Computed values

r²SCAN run on monoclinic hafnia in P2₁/c, monoclinic, Cᵢ center, net spin 1 μB at charge +3 and 0 μB at charge +2, in a metastable form at charge +3 (remark: one charge is never the lowest (negative U); from an extrapolated curve; such values missed their lab check) finished: Franck–Condon relaxation energy in charge state +3 after a vertical transition from charge state +2 = 0.99 eV, electron–phonon coupling strength (Huang–Rhys factor) in charge state +3, from the geometry of charge state +2 = 27
HSE06 run on α-quartz silicon dioxide in P3₂21, trigonal, Au_Si center, net spin 1 μB at charge 0 and 0 μB at charge -1 (remark: such values missed their lab check) finished: Franck–Condon relaxation energy in charge state 0 after a vertical transition from charge state -1 = 0.94 eV, electron–phonon coupling strength (Huang–Rhys factor) in charge state 0, from the geometry of charge state -1 = 25, ħω_eff, charge state q = 0, along the 0/-1 configuration coordinate = 28 meV, Franck–Condon relaxation energy in charge state -1 after a vertical transition from charge state 0 = 1.01 eV, electron–phonon coupling strength (Huang–Rhys factor) in charge state -1, from the geometry of charge state 0 = 25, ħω_eff, charge state q = -1, along the 0/-1 configuration coordinate = 30 meV